DFT results

When trigonal RaPbSeO₆ (P312, No. 149) is calculated with GGA-PBEsol, the lowest Γ-point phonon frequency excluding acoustic modes (imaginary reported as negative) is 76.18 1/cm, the average ε∞ is 4.219 and the orientationally averaged refractive index in the long-wavelength limit is 2.054.

We ran PET-OMat-S (machine-learned potential) on monoclinic Sn₂GeSi (C2, No. 5) (ε_[100] = -1.2%, uniaxial) and found that its lowest Γ-point phonon frequency excluding acoustic modes (imaginary reported as negative) is 55.00 1/cm.